Computed values

At the RPBE//rev-vdW-DF2 level, CH2* on CH3-precovered Mo(110), 5.3 CH3 nm⁻² (supercell area of 1.12 nm²) (remark: the same calculation in rev-vdW-DF2 missed its lab check on clean surfaces; the layer rearranges into a higher form than its reference, and a lower one may exist) shows a formation energy (against CH4(g) and H2(g)) of 1.13 eV and a change in adsorption energy from the clean surface (positive if weaker) of 0.42 eV.